Calculated properties

| Compound | Space group | System | Functional | Remark | Result |
|---|---|---|---|---|---|
| Y₂FeIrGa₄ (110) surface | Amm2 | 8.9 Å thin film | PBEsol | not the ground state | DOS near E_F (about ±0.2 eV) 0.775 states/eV per atom; near-E_F spin polarization -25.54 %; largest local magnetic moment (spin contribution) 2.182 Bohr magnetons |
| PdNiCu₄ | - | slab model of the (110) surface, approximately 9 Å thick, with Au on the outermost Cu sites | r2SCAN | - | DOS near E_F (about ±0.2 eV) 0.472 states/eV per atom |
| Mn₂IrSi | F4̄3m | - | PBEsol | - | DOS near E_F (about ±0.2 eV) 0.684 states/eV per atom; ⟨v_F⟩ 2.149 10⁵ m/s; near-E_F spin polarization 96.76 %; Hill shear modulus 110.4 GPa; VRH-averaged elastic modulus E 290.7 GPa; elastic stiffness coefficient c11 362.9 GPa |
| Mg6PtGa2 | P-62m | - | LDA | doubtful | DOS near E_F (about ±0.2 eV) 0.342 states/eV per atom |
| AgAl₃ (010) surface | Pmmn | 4.0 Å thin film | optB88-vdW | doubtful | DOS near E_F (about ±0.2 eV) 0.554 states/eV per atom |
| ordered Zr₀.₈Ti₀.₂In (110) surface | P4/mmm | 8.7 Å thin film | HSE06 | - | DOS near E_F (about ±0.2 eV) 0.768 states/eV per atom |
| LaAg₃Al | I4mm | - | HSE06 | - | DOS near E_F (about ±0.2 eV) 0.632 states/eV per atom |
| CrAl₂ (001) surface | I4₁/amd | 11.5 Å thin film | r2SCAN | - | DOS near E_F (about ±0.2 eV) 0.448 states/eV per atom; near-E_F spin polarization -0.03 %; largest local magnetic moment (spin contribution) 3.575 Bohr magnetons |
| YAlSi (110) surface | I4₁md | 5.7 Å thin film | SOGGA | - | DOS near E_F (about ±0.2 eV) 0.516 states/eV per atom |
| Sr₆Pt₂Pd (101̄1) surface | P3̄1m | 14.1 Å thin film | TASK | - | DOS near E_F (about ±0.2 eV) 0.472 states/eV per atom |
| Mg₂TaPt₃ (101) surface | P4/mmm | 11.1 Å thin film | LDA | - | DOS near E_F (about ±0.2 eV) 0.456 states/eV per atom |
| MgRuNiGa (110) surface | F4̄3m | 4.2 Å thin film | HSE06 | - | DOS near E_F (about ±0.2 eV) 0.615 states/eV per atom |
| SrPdRuGe₂ (100) surface | I4̄m2 | 8.4 Å thin film | optB88-vdW | - | DOS near E_F (about ±0.2 eV) 0.461 states/eV per atom |
| Ca₃PdIn₃Sn₂ (101̄0) surface | P6̄2m | 19.6 Å thin film | r²SCAN+D3(BJ)-ATM | doubtful | DOS near E_F (about ±0.2 eV) 0.424 states/eV per atom |
| HfZr₅In₆ (001) surface | Immm | 13.2 Å thin film | HSE06 | - | DOS near E_F (about ±0.2 eV) 0.582 states/eV per atom |
| WPd₂ (100) surface | Immm | 5.5 Å thin film | r2SCAN | - | DOS near E_F (about ±0.2 eV) 0.482 states/eV per atom |
| Ni3Cu2 | R-3m | - | PBEsol | - | DOS near E_F (about ±0.2 eV) 1.130 states/eV per atom; near-E_F spin polarization -65.17 %; largest local magnetic moment (spin contribution) 0.642 Bohr magnetons |
| Hf₄AuZnC₂ (112̄0) surface | P6̄m2 | 8.1 Å thin film | r2SCAN | - | DOS near E_F (about ±0.2 eV) 0.532 states/eV per atom |
| LaAu₂Ag₂ | I4/mmm | - | HISS | - | DOS near E_F (about ±0.2 eV) 0.317 states/eV per atom |
| HfPd₆Zn₅ (010) surface | Cmmm | 18.1 Å thin film | HSE06 | - | DOS near E_F (about ±0.2 eV) 0.352 states/eV per atom |
| NiCu2 | P-3m1 | (0001) surface, 18.4 Å film | r²SCAN+rVV10 | - | DOS near E_F (about ±0.2 eV) 0.568 states/eV per atom |
| HfW2TiO8 | Imm2 | (100) surface, 10.1 Å film | HSE06 | - | DOS near E_F (about ±0.2 eV) 0.230 states/eV per atom |
| Ru₃CuAl₂ (101̄0) surface | P3̄m1 | 14.5 Å thin film | BEEF-vdW | - | DOS near E_F (about ±0.2 eV) 0.901 states/eV per atom |
| Pt₅Cu₇ (010) surface | C2/m | 4.0 Å thin film | r2SCAN | - | DOS near E_F (about ±0.2 eV) 0.864 states/eV per atom |